DFT results

| Formula | Symmetry | Case | Theory | Result |
|---|---|---|---|---|
| HgZn<sub>3</sub>STe<sub>3</sub> | P3m1 | +1.6% equibiaxial strain in (10-10) | PBEsol+U | strain energy per atom 3.403 meV per atom; average in-plane normal stress (+ tensile, − compressive) 1.334 GPa |
| chalcopyrite ZnSnAs<sub>2</sub> | - | uniaxial strain ε = -0.8% along [001] | PBEsol | strain energy per atom 0.264 meV per atom; uniaxial stress (tension positive) -0.436 GPa |